Computed values

Formula  Space group  Case  Functional  Remark  Result
Ga4C3 (11-20)  R-3m, rhombohedral  6.7 Å film  DFT-PBE  doubtful: it includes the strain energy of another functional's geometry  surface energy 1.15 J/m2
Bi2S3  R-3m, rhombohedral  Sb_S defect (3-fold site), 16.7% Sb  r2SCAN+D3(BJ)  -  lattice constant a 4.014 Å; lattice constant c 28.86 Å; mean distance from the doped site to its 3 nearest neighbours 2.990 Å; change in volume per atom 2.930 %
In4Sn3Pb  I-42m, tetragonal  Bi_Pb defect, 1 in 4  DFT (LDA)  -  density of states within about 0.4 eV of the Fermi level 0.522 states/eV per atom
CaCdBr4  C2/m  sheet, 1 layer  DFT (LDA)  -  electron affinity 4.40 eV
ScNbN2Br2  Pmm2, orthorhombic  -  PBE+D3(BJ)  doubtful  hole mass (harmonic mean over directions) 0.424 m_e
chalcopyrite MgSiAs2  -  P_As defect, 1 in 16  vdW-DF2  doubtful: it includes the strain energy of another functional's geometry  substitution energy -0.30 eV
In2Ga2S3Se  P3m1, trigonal  Se_Ga^0 defect (site 2 of 2), 32-atom cell  PBE+D3(BJ)  doubtful  net spin moment of the cell 0.990 μB; largest spin moment on one atom 0.283 μB
3R-WS2  R3m  neutral S vacancy (site 2 of 2), 36-atom cell  PBE+D3(BJ)  -  mean outward shift of the defect site's first shell of neighbours -0.024 Å; largest shift of a host atom 0.086 Å